N vacancy near the interface of SiO₂ on polar GaN surfaces, GaN (000-1) N-face against SiO₂, interface 2, 3.2 Å into GaN, site bonded to 4 Ga by HISS (remark: one site in one model; a metastable level in HSE06; the same calculation in HSE06 missed its lab check) => Fermi level position above the GaN VBM where the stable charge state changes between +1 and 0 3.52 eV, Fermi level position above the GaN VBM where the stable charge state changes between 0 and -1 3.39 eV
an N vacancy near the interface of Al2O3 on GaN(0001), 4.1 Å into the GaN from interface 1, the Ga face, (0001), of GaN against Al2O3 by HSE06 (remark: one site in one model; a metastable level; this method missed its lab check) => Fermi level position above the GaN VBM where the stable charge state changes between +3 and +2 0.52 eV, Fermi level position above the GaN VBM where the stable charge state changes between +2 and +1 0.45 eV
V_Ga near the interface of Al₂SiO₅ with the (0001) face of GaN, GaN (0001) Ga-face against Al₂SiO₅, interface 1, 3.5 Å into GaN, site bonded to 4 N by HSE06 (remark: one site in one model; the defect moves or rebonds away from this site; includes a wider rearrangement of the stack; not converged with the cell's size; this method missed its lab check) => Fermi level position above the GaN VBM where the stable charge state changes between +3 and +2 1.59 eV, EC − Et (+3/+2, GaN) 1.62 eV, (+3/+2) charge transition level above the a-Al₂SiO₅ VBM 2.37 eV, E_CBM(a-Al₂SiO₅) − ε(+3/+2) 3.35 eV, Fermi level position above the GaN VBM where the stable charge state changes between +2 and -2 2.00 eV, EC − Et (+2/-2, GaN) 1.21 eV